reaction Al(N(CH3)2)Cl2* → Al(N(CH3)2)Cl* + Cl* on Al/Cu-terminated θ-CuAl2(101)
functional: harmonic transition-state theory on r2SCAN+rVV10//rev-vdW-DF2
remark: the same calculation in rev-vdW-DF2 missed its lab check on barriers
log10 of the forward rate constant in s⁻¹ at 200 °C: 8.5
log10 of the forward rate constant in s⁻¹ at 300 °C: 9.2
log10 of the forward rate constant in s⁻¹ at 400 °C: 9.7
log₁₀(k_−1/s⁻¹), reverse step, per site with θ = 1 for each reacting adsorbate, T = 300 °C: 10.0
log10 of the reactive sticking coefficient at 300 °C: 0.0